Calculated properties

polar orthorhombic ZrO2 (Pca2₁) with C on 1.56% of anion sites, charge-compensated by vacancies on 1.56% of O sites, Zr32CO62 simulation cell under stress-free conditions, homogeneous 180° switching with the roles of the ferroelectric and spacer layers reversed by DFT-r2SCAN (remark: not checked against measurements) -> energy barrier for polarization reversal 30.0 meV per formula unit, ΔE between final and initial polarization states, E_final − E_initial, with dopants kept on their original sites 14.8 meV per formula unit, half the switched polarization along c 46.1 μC/cm2
wurtzite AlN (P63mc), B on Al's site next to Ca on Al's site, charge 0, spin 1/2, about Cs symmetry, nucleus: Ca with 4 N at 2.19 to 2.26 Å, part of the defect, 3.0 Å from the atom with the most spin by PBEsol on HSE06 geometries (remark: the isotropic part lacks core polarization) -> a_iso for calcium-43 0.30 MHz, anisotropic ⁴³Ca hyperfine constant b (A∥ = a + 2b) -0.43 MHz
restructured clean m-ZrO2(001) after adsorption of 0.9 HCl molecules per nm², surface unit cell of 1.07 nm² by r2SCAN+rVV10 (remark: from a provisional projection) -> initial-state average ICOHP of the back bonds to Zr left unbroken, for surface O that gains 1 added H neighbours -6.33 eV, avg. ICOHP (O–Zr back bonds, intact), after modification, surface O bound to 1 added H -3.86 eV
rearranged form of bare monoclinic HfO2(001), recoil ejection of O from the surface, kick along the outward normal to the O atom, which has 4 O-Hf bonds to the surface and lies 2.13 Å below the highest atom, 1.06 nm² cell at 0 K, one trajectory after a recoil of 13.89 eV by r2SCAN molecular dynamics -> restoring force on the oxygen atom at t = 4.23 fs 4.17 eV/Å, restoring force on the oxygen atom at t = 8.79 fs 4.11 eV/Å, restoring force on the oxygen atom at t = 12.97 fs 3.88 eV/Å, restoring force on the oxygen atom at t = 18.6 fs 4.90 eV/Å, restoring force on the oxygen atom at t = 25.14 fs 2.65 eV/Å, restoring force on the oxygen atom at t = 31.26 fs 2.80 eV/Å